Calculated properties

Formula; Space group; Case; Functional; Remark; Result
SnSi7Ge8; F-43m; -; RPBE; doubtful: it includes the strain energy of another functional's geometry; formation enthalpy 0.09 eV/atom
CuBiOTe; P4/nmm; (100) face, 8.0 Å film; r2SCAN meta-GGA; doubtful: it includes the strain energy of another functional's geometry; surface energy σ 0.36 J/m^2
HfCo2; Fd-3m; iron on the cobalt site, 1 in 16; DFT (PBEsol); doubtful; "spin polarization P close to the Fermi level -24.11 %; net spin magnetization integrated over the cell 8.321 μB; largest local magnetic moment (spin contribution) 1.617 μB"
Cs2PdCl4; P4/mmm; In substituting for Pd, 1 in 4; HSE06@PBE; -; "theoretical largest energy gap near the Fermi level 2.150 eV; theoretical electronic gap between occupied and empty levels 1.031 eV; net spin magnetization integrated over the cell 1 μB; largest local magnetic moment (spin contribution) 0.221 μB"
MoSeTe; P-6m2; -; r2SCAN+D3(BJ); -; "lattice constant a 3.414 angstrom; c-axis length 13.57 angstrom"
hexagonal lithium peroxide; -; nitrogen on the oxygen site, 1 in 16; DFT (PBE); -; "net spin magnetization integrated over the cell 1.001 μB; largest local magnetic moment (spin contribution) 0.426 μB"
ThCo2Si2; I4/mmm; (100) face, 8.0 Å film; rVV10; -; work function 4.22 eV
SiGe; P-6m2; indium on the silicon site (next to 4 Ge), 25% In; r2SCAN meta-GGA; doubtful; "net spin magnetization integrated over the cell 0.306 μB; largest local magnetic moment (spin contribution) 0.121 μB"